Computed values

formula & space group & system & method & remark & result \\
\hline
amorphous indium gallium zinc oxide with an atomic ratio of In:Ga:Zn = 5:1:6 & - & O atom (bonded to 1 In and 3 Zn; 3.96 Å from the defect) at interstitial H (charge +1; as a hydroxyl; nearest metals Zn at 2.3 Å, Zn at 2.5 Å, In at 2.5 Å, In at 2.7 Å and In at 2.9 Å) & DFT-r2SCAN & such values missed their lab check; a learned potential made the glass & ¹⁷O C_Q -1.52 MHz; asymmetry η_Q of the quadrupole coupling tensor 0.31 \\
amorphous indium gallium zinc oxide with an atomic ratio of In:Ga:Zn = 2:2:1 & - & In atom (bonded to 5 O at 2.08 to 2.17 Å), defect-free quenched configuration #6 & LAK on r²SCAN geometries & such values missed their lab check, which had only other elements; a learned potential made the glass & QCC C_Q for In-115 174 MHz \\
an extra Si atom in amorphous WSi2 & - & relaxed from the largest voids, mean over sites & DFT-r2SCAN & not checked against measurements; a learned potential made the glass & solution energy with respect to elemental bulk Si 0.53 eV \\
layered hexagonal phase of Al0.75Sc0.25N containing calcium at 2.08% and zirconium at 2.08% of the cation sites, constrained to stay flat & - & fully relaxed, single Al34Sc12ZrCaN48 SQS & DFT-r2SCAN & the same calculation in HSE06 missed its lab check & calculated E_gap (counting any defect levels) 2.22 eV \\
the gas-phase reaction GeCl3(NSi2H6) → GeCl3 + NSi2H6 & - & NSi2H6: disilylamido & ωB97M(2)//PBE0-D3(BJ) & not checked against measurements & DH_298 (bond dissociation enthalpy) 389.7 kJ mol⁻¹ \\
diamond cubic Si & No. 227 & Y_i center, charge +2, spin 1/2, about C3v symmetry, nucleus: Si with 4 Si at 2.34 to 2.36 Å, 4.58 Å from the atom with the most spin, mean of 3 alike & DFT-HSE06 & rough, as it's sensitive to the k-mesh; the isotropic part lacks core polarization & isotropic ²⁹Si hyperfine parameter A_iso -11.4 MHz; A_dip(²⁹Si) (A∥ = A_iso + 2A_dip) -0.32 MHz \\
the reaction cyclo[CCCHCHCH]* → CHCHCHCC* on Si-terminated PtSi(011) (axes b < a < c) & - & - & rev-vdW-DF2 & this method missed its lab check & activation energy from the adsorbed reactant 2.47 eV \\
gas-phase dissociation CaMe2⁺ → CaMe + CH3⁺ & - & - & ωB97M-V//ωB97X-D3(BJ) & not checked against measurements & ΔE of dissociation at 0 K 4.89 eV \\
gaseous SnCl2(OtBu) & - & name: (tert-butoxo)dichlorotin & binary-encounter-Bethe (BEB) theory on Hartree-Fock orbitals with an ωB97M-V threshold & not checked against measurements & Maxwellian EII rate coefficient at kT_e = 2 eV 3.3e-16 m³/s; Maxwellian EII rate coefficient at kT_e = 3 eV 3.1e-15 m³/s; Maxwellian EII rate coefficient at kT_e = 5 eV 2.3e-14 m³/s; Maxwellian EII rate coefficient at kT_e = 10 eV 1.3e-13 m³/s \\
gas-phase dissociation Zr(NH2)2(NMe2)2 → Zr(NH2)(NMe2)2 + NH2 & - & - & B2GP-PLYP-D3(BJ)//ωB97X-D3(BJ) & not checked against measurements & bond dissociation energy D_0 4.25 eV \\
4H-SiC & P63mc & B on C's site next to B on C's site, 4H polytype, charge -1, spin 1/2, on the quasi-cubic site of C and the quasi-cubic site of C, about Cs symmetry, nucleus: Si with 3 C at 1.89 to 1.91 Å and 1 B at 1.92 Å, 1.92 Å from the atom with the most spin, mean of 2 alike & DD-PBE0 on HSE06 geometries & the isotropic part lacks core polarization & isotropic ²⁹Si hyperfine parameter A_iso 13.3 MHz; A_dip(²⁹Si) (A∥ = A_iso + 2A_dip) 0.32 MHz \\
[GeF2(OH)3]⁻ dissolved in water & - & singlet, trigonal-bipyramidal structure & ωB97M-V/SMD//B3LYP-D4 with no outer waters & - & orbital energy of the HOMO -11.155 eV; lowest unoccupied molecular orbital (LUMO) energy (state may be diffuse) 0.703 eV; continuum solvation free energy ΔG_solv -270.7 kJ mol⁻¹; molecular dipole moment referenced to the center of mass 5.33 D \\
bare W(110) & - & F atom (in F4Mo; bonded to Mo) of reacted MoF6 (split into F4Mo (on W) and 2 × F (on W)), coverage 0.88 per nm² & RPBE ΔSCF on r²SCAN+rVV10 geometries & its lab check passed, but had no case like this; other products may be lower & F 1s core-electron binding energy (CEBE) from E_F on a scale anchored to one measured line 683.67 eV \\
a-Al2O3 functionalized with OH at 7.2 groups/nm² & - & Si atom (bonded to H and 3 N) of intact adsorbed SiH(NMe2)3, surface concentration Γ = 0.90 nm⁻² & r²SCAN+rVV10 & one small patch, and a learned potential made the glass; the surface is metastable, as it has a lower form & internuclear distance of the silicon-hydrogen bond 1.46 angstrom; min. Si-N bond distance 1.72 angstrom; Si-N bond length (max) 1.82 angstrom; Δz above the uppermost heavy atom of the adsorbate-free surface 0.6 angstrom \\
Mo & No. 229 & freestanding 1.1-nm-thick (100)-oriented thin film, 7 layers of atoms, upper face decorated with ordered hydrogen adatoms (10.1 nm⁻²), J ∥ [001], T = 300 K, decomposed by projected weight in spheres around the atoms & DFT-r2SCAN & - & layer-resolved ballistic conductance fraction (layer 6 from the top) 7.1 %; layer-resolved ballistic conductance fraction (layer 7 from the top) 32.0 % \\
gaseous AlEtCl2 & - & name: dichloro(ethyl)aluminium & B2GP-PLYP-D3(BJ)//ωB97X-D3(BJ) & not checked against measurements & adiabatic electron affinity 0.80 eV; vertical detachment energy of the anion 1.90 eV \\
MoHfSi & No. 62 & geometry optimized at the r²SCAN level, axis convention b < a < c & HSE06 + Boltzmann transport with a constant mean free path & not checked against measurements & transverse Lorentz-force magnetoresistance Δρ/ρ (mean over three axes, B × MFP = 100 T nm) 2.7 %; transverse Lorentz-force magnetoresistance Δρ/ρ (mean over three axes, B × MFP = 1000 T nm) 76 %; longitudinal orbital MR (three-axis average, field × mean free path = 100 T nm) 1.1 %; longitudinal orbital MR (three-axis average, field × mean free path = 1000 T nm) 20 % \\
pristine RuAl (110) facet & - & C atom (in CH3Ga; bonded to 3 H and Ga) of reacted GaMe3 (split into CH3Ga (on Ru), CH3 (on Ru) and CH3 (on Al and Ru)), surface concentration Γ = 1.00 nm⁻² & r²SCAN ΔSCF on r²SCAN+rVV10 geometries & not checked against measurements; other products may be lower & C 1s CLS (ref.: C bonded to 3 H and Ga in GaMe3 gas, WF of adsorbate-free surface added) -1.02 eV; initial-state part of the C 1s shift (relative to C bonded to 3 H and Ga in gaseous GaMe3, after adding the adsorbate-free surface's work function) 1.07 eV; final-state (screening) part of the C 1s shift (relative to C bonded to 3 H and Ga in gaseous GaMe3, after adding the adsorbate-free surface's work function) -2.09 eV \\
gas-phase reaction [SnMe2]2 → 2 SnMe2 & - & - & a collision-limit estimate on CCSD(T)//PBE0-D3(BJ) & not checked against measurements & common logarithm of an upper bound on the high-pressure-limit rate constant in s⁻¹ at 200 °C 4.6; common logarithm of an upper bound on the high-pressure-limit rate constant in s⁻¹ at 300 °C 6.9; common logarithm of an upper bound on the high-pressure-limit rate constant in s⁻¹ at 400 °C 8.6 \\
step HCl* + O* → OH* + Cl* on the (0001) facet of Ru & - & - & harmonic transition-state theory on rev-vdW-DF2 & this method missed its lab check on barriers; a lower minimum lies just before the saddle & log₁₀(k_1/s⁻¹), forward step, per site with θ = 1 for each adsorbed reactant, T = 200 °C 13.0; log₁₀(k_1/s⁻¹), forward step, per site with θ = 1 for each adsorbed reactant, T = 300 °C 12.7; log₁₀(k_1/s⁻¹), forward step, per site with θ = 1 for each adsorbed reactant, T = 400 °C 12.5 \\
TiO2 (rutile) & - & film orientation: (111), imposed fraction of misfit to RuO2: 25%, space group: C2/m, axes: ideal rutile with a ≤ b & DFT (LDA) & not checked against measurements & a 4.536 angstrom; b-axis lattice constant 4.536 angstrom; unit-cell dimension c 2.927 angstrom; V_f.u. 30.12 Å3; largest cell-angle deviation Δθ_max from 90° 0.4 degrees \\
amorphous In-Zn-O with In:Zn = 1:5 & - & Zn atom (bonded to 4 O; 3.61 Å from the defect) at an O vacancy holding one H (charge -1; as H on metal; the missing O was bonded to 3 In; nearest metals In at 2.1 Å, In at 2.1 Å, In at 2.3 Å, In at 3.5 Å and Zn at 3.5 Å) & LAK on r²SCAN geometries & such values missed their lab check; a learned potential made the glass; it may ionize in a larger cell; metals trap two of the electrons, and in HSE06 such forms are almost never as stable as charge +1 & C_Q (e²qQ/h) of ⁶⁷Zn 16.2 MHz \\
a Si dangling bond (backed by three O) near the interface of SiO2 on the polar faces of 4H-SiC & - & 4.6 Å into the amorphous SiO2 from interface 1, the Si face, (0001), of 4H-SiC against SiO2, total charge 0, reaction: Si• + HF → Si-F + H & HISS + transition-state theory with a kT/h prefactor & one path at one site in one model; the released atom ends up bonded, not free; an end point may not be fully relaxed; more than one step, with one saddle converged; the reactants have a lower arrangement; not checked against measurements & order of magnitude, log10(k/s⁻¹), of the forward rate with zero-point vibrational energy correction at 125 °C 2.0; order of magnitude, log10(k/s⁻¹), of the forward rate with zero-point vibrational energy correction at 400 °C 6.7 \\
ordered PbZr0.5Ti0.5O3 & No. 160 & Bi_Pb center, Wyckoff 3a site with 9 O neighbours, mean distance 2.77 Å, chemical potentials set to the elemental phases & DFT-HSE06 & a lower state may be missing; not checked against measurements & formation energy with the Fermi level at midgap 0.28 eV; most stable charge state with the Fermi level at midgap 1 e; formation energy in the +1 charge state with the Fermi level at the valence band maximum -1.68 eV \\
OH-terminated anatase TiO2(001) (4.7 terminal OH nm⁻²) & - & C atom (bonded to 3 H and C; 2.1 Å above the adsorbate-free surface's top heavy atom) of intact adsorbed iPrOH, surface concentration Γ = 0.78 nm⁻² & PBEsol ΔSCF on r²SCAN+rVV10 geometries & the real surface's full reconstruction is left out & C 1s core ionization energy (relative to the vacuum level of the surface with no adsorbate, calibrated using one experimental peak) 290.63 eV \\
Al0.67Sc0.33N in the flat-layer P6_3/mmc-type hexagonal structure (planarity imposed), 16.7% of cation sites occupied by B & - & pinned to the wurtzite polymorph's (0001) surface mesh, biaxial in-plane strain of -2%, cation disorder from a single Al24Sc16B8N48 SQS & DFT (LDA) & not checked against measurements & lattice constant a 3.135 angstrom; cell length c 4.760 angstrom \\
free-standing (001) slab of polar orthorhombic (Pca21) Hf0.5Zr0.5O2 with 6 cation layers & - & polar axis: c, cation order: alternating Hf/Zr planes, NH3 uptake per face: 2 per 26 Å² cell, face labels: by as-cut polarization & r²SCAN+rVV10 & not checked against measurements; the film left that phase as it relaxed, and what it became depends on the search & effective co-ordination number of cation layer 1, counting inwards from the face with positive bound polarisation charge 6.6; effective co-ordination number of cation layer 2, counting inwards from the face with positive bound polarisation charge 6.8; effective co-ordination number of cation layer 3, counting inwards from the face with positive bound polarisation charge 6.8; effective co-ordination number of cation layer 4, counting inwards from the face with positive bound polarisation charge 6.8; effective co-ordination number of cation layer 5, counting inwards from the face with positive bound polarisation charge 6.7; effective co-ordination number of cation layer 6, counting inwards from the face with positive bound polarisation charge 6.6 \\
gas-phase dissociation YH(vinyl)2 → Y(vinyl)2 + H & - & - & PBE0-D3(BJ)//ωB97X-D3(BJ) & not checked against measurements & bond dissociation energy D_0 2.96 eV \\
TiO2:Te (α-PbO2 structure, 3 Te_Ti in the 8-f.u. cell) & - & one special quasirandom structure, stress-free & DFT-PBEsol & the same calculation in r2SCAN+rVV10 missed its lab check; the α-PbO2-type cell is partly reconstructed; these methods wrongly put other TiO2 phases below rutile; the α-PbO2-type cell's phonons weren't tested & energy difference ΔE relative to the rutile structure -13.6 meV per formula unit \\
asymmetric 27.8° grain boundary (2 -8 7)/(-10 4 1) (Σ13) in L12 Ni3Si & - & - & DFT-r2SCAN & may depend on the cell's size & distance from the center of the largest interstitial hole to the nearest nucleus 1.91 angstrom \\
chlorine interstitial (Cl_i) in a-In-Ga-Zn-O with In:Ga:Zn = 1:2:1 & - & site with chloride when q = -1, Cl–Zn and Cl–In bond lengths 2.28 and 2.94 Å respectively, n-type limit with E_F at the CBM, vs. 1/2 Cl2 & DFT-HSE06 & a learned potential made the glass; not checked against measurements; one site in one model; includes a lasting rearrangement of the glass & E_f (q = -1) -0.91 eV \\
cubic Sc2O3 & - & Y_Sc center, substituting at Wyckoff site 24d with 6 O around it at a mean 2.12 Å, best-case growth environment for doping, Y and Sc chemical potentials -0.06 and -0.01 eV versus their elemental reservoirs & r²SCAN with HSE06 band edges & not checked against measurements & formation energy in the 0 charge state with the Fermi level at the valence band maximum 0.38 eV; formation energy with the Fermi level at midgap 0.38 eV \\